alpha-cristobalite SiO2 (101) surface, single silanol coverage 4.9 /nm², reaction O-BCl2* + NH3 → O-BCl(NH2)* + HCl (co-reactant's ligand exchange; following O-H* + BCl3 → O-BCl2* + HCl; the grafted B is bonded to one O of the surface), surface cell area 1.63 nm²
functional: HSE06-D3(BJ)//r2SCAN+rVV10
remark: r2SCAN+rVV10 missed its lab check on barriers
activation barrier (from the adsorbed state): 1.01 eV
transition-state energy (relative to the separated reactants): -0.58 eV

Si(110) surface with H termination, reaction SnCl4(g) + H* → SnCl3* + HCl(g) (exchange with a surface group; the two bonds swap partners) at a surface Si atom, surface cell area 1.25 nm²
functional: RPBE//r2SCAN+rVV10
remark: not checked against measurements
activation barrier (from the adsorbed state): 2.22 eV
transition-state energy (relative to the separated reactants): 2.41 eV
reverse barrier (from the adsorbed products): 1.99 eV
overall barrier (largest rise from any state to a later one, desorption included): 2.41 eV